Computed values

clean (001) surface of silicon with 2×1 periodicity, reaction GeH4(g) → GeH3* + H* (dissociative adsorption; GeH3 goes to the P atom and H to the Si atom) at the two atoms of one dimer (bare Si and bare P), lateral cell area of 2.36 nm² by r2SCAN+rVV10 => Ge–P distance for the bond formed in the reaction, in the product 2.33 angstrom, H–Si distance for the bond formed in the reaction, in the product 1.49 angstrom